DFT results

At the WC level, MnAlF5 (Immm) (ε_biax = +2.4% in the (100) plane) shows a highest spin magnetic moment among all atomic sites of 4.441 μB, a strain energy of 9.379 meV/atom and a direction-averaged in-plane stress σ_ip (positive for tension) of 4.920 GPa. Experiment gives unstrained MnAlF5 (phase not stated) an ordered moment of 4.05 μB (for Mn, 1.2 K).

According to HLE17, MgVBr4 (P2/m) has a highest spin magnetic moment among all atomic sites of 2.817 μB.